First-principles data

We ran HSE06@PBE on AlB7As8 in P-6m2 and found that its calculated direct band gap is 1.001 eV.
When Sr6N2BiP in Fm-3m is calculated with HSE06@PBE, the calculated direct band gap is 1.381 eV.
When PbTiO3 in Amm2 is calculated with PW91, the calculated direct band gap is 2.576 eV.
We ran LDA on ordered In0.125Al0.875N in Cm and found that its calculated direct band gap is 3.271 eV.